Calculated properties

compound  symmetry  case  theory  remark  e²qQ/h of ²⁷Al [MHz]  nuclear quadrupole coupling asymmetry η  net spin within the atom's Voronoi cell [electrons]  integrated s spin density inside the atomic PAW sphere [electrons]  integrated p spin density inside the atomic PAW sphere [electrons]  integrated d spin density inside the atomic PAW sphere [electrons]
alpha-Al2O3  R-3c  N on O's site next to Si on Al's site, charge -1, spin 1/2, about C1 symmetry, nucleus: Al with 5 O at 1.87 to 2.01 Å and 1 N at 1.92 Å, 3.25 Å from the atom with the most spin  hybrid DFT (HSE06)  this charge is never the stable one  -7.38  0.23  0.005  0.002  0.002  0.001
AlN  -  K(Al) center, charge -1, spin 1/2, about Cs symmetry, nucleus: Al with 4 N at 1.87 to 1.91 Å, 1.91 Å from the atom with the most spin  hybrid DFT (HSE06)  -  7.28  0.01  0.002  -0.002  -0.005  0.004